Calculated properties

Formula  Symmetry  System  Theory  Remark  Result
Sn₇S₂Se₂Te₃  R3̄m, No. 166  +2.4% equibiaxial strain in (0001), other strain components zero  PET-OMat-S (machine-learned potential)  -  strain energy 10.40 meV per atom; mean in-plane stress σ∥ (positive = tensile) 2.220 GPa
Pb₅SnS₃Te₃  P3m1, No. 156  under uniaxial strain of -1.2% in the [0001] direction  r2SCAN  -  strain energy 0.642 meV per atom; σ (uniaxial, tension positive) -0.554 GPa
alpha2-Ti₃Al  -  [11̄00], [0001] shear strain component = +5.4%  HSE06  doubtful: the cells may be in different spin or electronic states, so their differences needn't come from the stated change  strain energy 9.985 meV per atom
C₆H₂F₄O₂  P2₁/c, No. 14  +3% (010) biaxial strain  PET-MAD-S 1.6+D3(BJ) (machine-learned potential)  -  strain energy 1.929 meV per atom; mean in-plane stress σ∥ (positive = tensile) 0.894 GPa
ordered Sn₀.₃₇₅Ge₀.₃₁₂₅Si₀.₃₁₂₅  P3m1, No. 156  +1% (0001) biaxial strain  PBEsol  -  strain energy 2.106 meV per atom; mean in-plane stress σ∥ (positive = tensile) 1.394 GPa
Fe2Pt2Ni3  Cmmm  -0.5% uniaxial strain along [100]  EAM (force field)  -  strain energy 0.160 meV per atom; σ (uniaxial, tension positive) -0.863 GPa
V₄Pd₅Pt₃  C2, No. 5  +4.5% (001) biaxial strain  PET-OMat-S (machine-learned potential)  -  strain energy 40.46 meV per atom; mean in-plane stress σ∥ (positive = tensile) 8.801 GPa
AlBiS  Cmc21  -2% biaxial strain in the (001) plane  r2SCAN  doubtful  strain energy 6.576 meV per atom
Ti₃MoSi₄  Pmmm, No. 47  +1.5% (001) biaxial strain  PET-MAD-S 1.6 (machine-learned potential)  -  strain energy 3.746 meV per atom; mean in-plane stress σ∥ (positive = tensile) 2.705 GPa
Ta₃W₃Mo₂  Immm, No. 71  under uniaxial strain of -2.4% in the [001] direction  PET-OMat-S (machine-learned potential)  -  strain energy 7.102 meV per atom; σ (uniaxial, tension positive) -5.683 GPa
Co₄P₄Se₃S  R3, No. 146  +3% equibiaxial strain in (112̄0), other strain components zero  PBEsol  -  strain energy 28.55 meV per atom; mean in-plane stress σ∥ (positive = tensile) 10.48 GPa
Sr₂TaO₄  I4/mmm, No. 139  under uniaxial strain of -1.5% in the [100] direction  PET-MAD-S 1.6 (machine-learned potential)  -  strain energy 2.666 meV per atom; σ (uniaxial, tension positive) -3.989 GPa